Relaxed structures from a DFT study of the reaction SiH2Cl2* → SiH2Cl* + Cl* on Si-terminated NbSi2(10-12) precovered with 16.3 F per nm²

They can include metastable forms and reference structures, such as a clean host or a free molecule. Learned potentials proposed many of the starting structures, and made any amorphous part.

A slab (F25Nb27Si60), relaxed in rev-vdW-DF2 with the first 45 atoms held:
112
Lattice="14.3393 0 0 -4.658 10.7008 0 0 0 25" pbc="T T F"
Si 10.837 1.617 6
Si 6.56 2.243 6.037
Si -0.275 5.184 6
Si 9.787 5.81 6.037
Si 2.952 8.751 6
Si -1.325 9.377 6.037
Si 13.782 0.504 6.487
Si 2.67 4.071 6.487
Si 5.897 7.638 6.487
Nb 8.364 0.541 6.881
Si 4.105 1.081 6.863
Nb 11.592 4.108 6.881
Si 7.332 4.648 6.863
Nb 0.479 7.674 6.881
Si 10.559 8.215 6.863
Nb 0.284 2.986 7.313
Nb 3.511 6.553 7.313
Nb 6.738 10.12 7.313
Nb 1.702 0.082 7.744
Nb 4.929 3.648 7.744
Nb 8.156 7.215 7.744
Si 9.119 3.031 7.763
Si -1.993 6.598 7.763
Si 1.234 10.165 7.763
Si 12.238 1.901 8.138
Si 1.126 5.468 8.138
Si 4.353 9.035 8.138
Si 6.803 2.023 8.588
Si 2.526 2.649 8.626
Si 10.03 5.59 8.588
Si 5.753 6.216 8.626
Si -1.082 9.157 8.588
Si 8.981 9.783 8.626
Si 9.748 0.911 9.076
Si -1.364 4.478 9.076
Si 1.863 8.045 9.076
Nb 4.331 0.947 9.47
Si 0.071 1.487 9.451
Nb 7.558 4.514 9.47
Si 3.298 5.054 9.451
Nb 10.785 8.081 9.47
Si 6.525 8.621 9.451
Nb 10.589 3.393 9.901
Nb -0.523 6.96 9.901
Nb 2.704 10.526 9.901
Nb 4.094 7.636 10.227
Nb 0.882 4.051 10.318
Nb 11.979 0.51 10.396
Si 5.086 3.455 10.401
Si 8.326 6.987 10.388
Si -2.796 10.547 10.401
Si 8.213 2.29 10.726
Si 11.505 5.86 10.687
Si 0.321 9.454 10.757
Si 4.928 10.115 11.093
Si 2.731 2.376 11.214
Si 12.825 3.081 11.211
Si 5.983 6.035 11.248
Si 9.203 9.554 11.196
Si 1.697 6.587 11.314
Si 5.738 1.353 11.595
Si 8.946 4.854 11.648
Si -2.05 8.447 11.566
Nb 0.319 1.357 12.038
Si 10.295 2.118 12.146
Nb 3.489 4.883 12.092
Nb 6.718 8.54 12.056
Si 2.475 8.974 12.087
Si -0.703 5.521 12.152
Nb 6.652 3.776 12.423
Nb 9.966 7.255 12.437
Nb 3.458 0.185 12.454
Si 4.395 7.265 12.732
Nb 7.986 0.793 12.818
Si 1.126 3.889 12.947
Nb 11.219 4.537 12.881
Nb 0.131 8.041 12.958
Si 10.971 0.189 13.274
Si 4.495 9.376 13.636
F 13.258 1.525 13.754
F 10.232 8.467 13.909
F 3.758 1.562 14.065
Si -1.113 3.247 14.086
F 6.961 5.393 14.105
Si 8.529 2.91 14.233
Si 3.857 3.289 14.243
F 4.134 4.987 14.232
F 5.547 3.117 14.262
Si 8.153 6.587 14.296
F 7.144 7.937 14.266
Si 1.093 0.359 14.44
F 6.444 0.553 14.401
F -2.178 10.134 14.447
F -1.445 7.619 14.541
F 9.861 3.877 14.63
F 11.27 0.545 14.83
Si -2.411 6.275 14.914
Si 1.042 9.774 14.884
F 1.224 5.163 15.132
Si 1.37 6.796 15.058
F 2.962 6.938 15.283
F 9.679 10.335 15.343
F 1.491 1.583 15.394
F -0.846 3.035 15.643
F 7.96 2.858 15.732
F 3.437 3.264 15.768
F 2.342 9.366 15.755
F -1.386 5.529 15.895
F 8.348 6.403 15.861
F 10.909 6.916 15.958
F 0.022 10.33 15.977
F 0.716 7.25 16.452
